Calculated properties

## bare Ru(0001) slab, reaction [C4H7O]* + Ru(chd)(CO)3 → [C4H7O]Ru(chd)(CO)2* + CO (Ru(chd)(CO)3 = tricarbonyl(1,3-cyclohexadiene)ruthenium) at a full inhibitor layer of butanal (bound by butanal → C4H7O* + ½ H2; 3.8 per nm²), 1.57 nm² supercell, gas pressure 10 Pa
transition-state theory on r2SCAN+rVV10 results
remark: not checked against measurements; an unconfirmed saddle; with estimated vibrations
log10 of the prefactor of the reaction from the adsorbed state in s⁻¹ (250 °C): 10.2
log10 of the rate constant of the reaction from the adsorbed state in s⁻¹ (250 °C): -14.1

## amorphous SiO2 surface bearing 4.1 OH groups per nm², reaction O-[C4H12NSi]* + HfCl4 → O-HfCl3* + [C4H12NSi]Cl at a full inhibitor layer of bis(dimethylamino)dimethylsilane (bound by SiMe2(NMe2)2 + H* → SiC4H12N* + C2H7N; 2.1 per nm²), less one molecule per cell,, 1.45 nm² supercell, gas pressure 10 Pa
transition-state theory on r2SCAN+rVV10 results
remark: not checked against measurements; one patch of a glass that a learned potential made; the reference layer relaxed to a lower form; the slab has a lower form; with estimated vibrations
log10 of the prefactor of the reaction from the adsorbed state in s⁻¹ (250 °C): 13.1
log10 of the rate constant of the reaction from the adsorbed state in s⁻¹ (250 °C): -5.0

## bare W(110) slab, reaction Mo(cht)(CO)3 → C10H7MoO3* + H* (by C-H scission; Mo(cht)(CO)3 = tricarbonyl(cycloheptatriene)molybdenum) at a full inhibitor layer of trimethoxy(propyl)silane (bound by Si(nPr)(OMe)3 → SiC5H13O2* + CH2O* + ½ H2; 2.0 per nm²), 1.48 nm² supercell, gas pressure 10 Pa
transition-state theory on r2SCAN+rVV10 results
remark: not checked against measurements; an unconfirmed saddle; the inhibitors move aside, over an unknown barrier; with estimated vibrations
log10 of the prefactor of the reaction from the adsorbed state in s⁻¹ (250 °C): 9.4
log10 of the rate constant of the reaction from the adsorbed state in s⁻¹ (250 °C): -8.9